First-principles data

baddeleyite-type HfO2, Mo_{i}, charge -1, spin 1/2, about C1 symmetry, nucleus: Mo with 5 O at 2.12 to 2.36 Å and 3 Hf at 2.53 to 2.82 Å, part of the defect and with the most spin by r²SCAN on HSE06 geometries (remark: not checked against measurements) -> eQV_zz/h for ⁹⁵Mo 4.17 MHz
CH2CHC(O)CHCHCCH/Mo(110) adsorption system by rev-vdW-DF2 -> adsorption-induced change in zero-point energy -0.05 eV, net atoms-in-molecules (AIM) charge of the adsorbate -2.58 e, adsorption-induced work function shift Δφ for a surface area of 1.12 nm² per adsorbate -0.61 eV, highest harmonic wavenumber of the adsorbate 3082 1/cm